| Compound | Space group | Case | Functional | Remark | Result |
|---|---|---|---|---|---|
| ε-SnAg₃ | - | +2% equibiaxial strain in (001) | DFT (LDA) | doubtful | energy relative to the unstrained cell 5.573 meV/atom |
| AuSn | P6/mmm | - | HSE03 | doubtful: it relaxed to a cell whose proportions differ from the given one's by over 8% | lowest optical phonon at the zone centre (negative if imaginary) -56.08 cm⁻¹ |
| monoclinic PbNa₂K₂O₄ | C2/m, monoclinic | - | DFT-HSE06 | - | lowest optical phonon at the zone centre (negative if imaginary) 90.04 cm⁻¹ |
| cubic V₃HfC₄ | Pm3̄m, cubic | - | DFT-PBEsol | - | lowest optical phonon at the zone centre (negative if imaginary) 176.6 cm⁻¹ |
| tetragonal FeMnO₂ | P4/mmm, tetragonal | - | rVV10 | - | lowest optical phonon at the zone centre (negative if imaginary) 82.32 cm⁻¹ |
| trigonal SnCSi | P3̄m1, trigonal | - | AM05 | - | volume 17.3 Å³/atom |
| tetragonal FeCu₂GeSe₄ | I4̄2m, tetragonal | - | AM05+SOC | - | computed band gap 0.00 eV |
| rhombohedral GaPtCa₂O₆ | R3̄, rhombohedral | - | MACE-MPA-0 (machine-learned potential) | without LO-TO splitting | highest zone-center phonon frequency 646 cm-1 |
| cubic Cu₇Si | Fm3̄m, cubic | - | PET-OMat-S (machine-learned potential) | - | volume 11.8 Å³/atom |
| monoclinic Sc₄Si₃Ge | Cm, monoclinic | - | DFT-PBEsol | - | volume 17.9 Å³/atom |
| tetragonal Zr₂HfTi | P4/mmm, tetragonal | in the ScHfZr₂ lattice | DFT-PBEsol | - | mean distance to the nearest neighbour 3.148 Å; mean distance from the Ti site to its 12 nearest neighbours 3.150 Å |
| monoclinic Sn₃TiTe₄S₄ | P2/m, monoclinic | - | rVV10 | - | bulk modulus 31 GPa |
| orthorhombic AgKCsAs | Ama2, orthorhombic | - | SevenNet-0 (machine-learned potential) | - | transverse speed of sound in a polycrystal 1.292 km/s; elastic Debye temperature 130.7 K |
| vacancy-ordered double perovskite PdRb₂Cl₆ | - | - | HSE06@PBE | - | computed band gap 2.45 eV |
| hexagonal Cu₂V | P6/mmm, hexagonal | - | DFT-PBEsol | - | elastic constant C13 78.48 GPa; elastic constant C33 425.4 GPa; elastic constant C44 51.12 GPa; Drude plasma energy (mean over directions) 3.922 eV; Drude plasma energy (in the basal plane) 2.182 eV; Drude plasma energy (along c) 6.052 eV |
| rhombohedral InYTe₂ | R3̄m, rhombohedral | - | SevenNet-l3i5 (machine-learned potential) | - | formation energy -0.97 eV/atom |
| trigonal Zr₆C₂N | P3̄1m, trigonal | - | MACE-MPA-0 (machine-learned potential) | - | formation energy -0.85 eV/atom |
| orthorhombic Ag₂Na₄Br₃Cl₃ | Amm2, orthorhombic | - | r²SCAN+D3(BJ)-ATM | - | mean electronic relative permittivity 3.249; long-wavelength refractive index (mean over directions) 1.802 |
| CaPd2SiAs | I4mm | - | DFT-HSE06 | - | formation energy -0.92 eV/atom |
| cubic GaNiFeMn | F4̄3m, cubic | - | DFT-PBEsol | without LO-TO splitting | highest zone-center phonon frequency 262 cm-1 |
| monoclinic SnPbSSe | P2/m, monoclinic | - | r²SCAN+rVV10+SOC | - | volume 26.3 Å³/atom |
| CsLi2RhCl6 | R-3 | at 6 GPa | SevenNet-0 (machine-learned potential) | - | lowest optical phonon at the zone centre (negative if imaginary) 50.08 cm⁻¹ |
| orthorhombic Ge₈SiC | Imm2, orthorhombic | -1.2% equibiaxial strain in (001) | DFT-HSE06 | - | volume 19.8 Å³/atom |
| orthorhombic AuKS | Cmcm, orthorhombic | - | DFT-PBEsol | - | computed band gap 1.92 eV |